Computed values

Within r²SCAN, Cd₃Se₂Te in P3m1, #156 is found to have a lattice constant a of 4.438 Å, a lattice constant c of 10.87 Å, a density of 5.579 g/cm³, a mean distance to the nearest neighbour of 2.683 Å, a shortest distance from Cd to its first shell of neighbours of 2.649 Å and a longest distance from Cd to its first shell of neighbours of 2.833 Å.